Pt_2/RuAl(110) (clean surface), most favorable adsorption geometry found, cluster unreacted with the surface by PBEsol (remark: the same calculation in r2SCAN+rVV10 missed its lab check; the program warned about an electronic state) => mean adsorption energy per atom relative to free atoms (positive = exothermic) 6.12 eV
Pd_2/CH<sub>3</sub>–Si(111) (one CH<sub>3</sub> on each top-layer Si atom), most favorable adsorption geometry found, cluster unreacted with the surface by r²SCAN+rVV10 (remark: this method missed its lab check; an atom lies within the surface; the lowest form lies wholly beneath the top layer; a much lower form may have been missed; rests on an intact structure that is metastable against reacting with the surface; a lower structure may have been missed; the heaped form may be barely stable, or a saddle; the flat form isn't level) => mean adsorption energy per atom relative to free atoms (positive = exothermic) 3.61 eV